Within r2SCAN meta-GGA, a neutral Hf vacancy in HfTiCo2Cu2Al2 [P-4m2] (32-atom cell) (remark: doubtful) is found to have a spin polarisation in the vicinity of the Fermi level of -5.62 % and a maximum atom-resolved spin moment of 1.401 μB.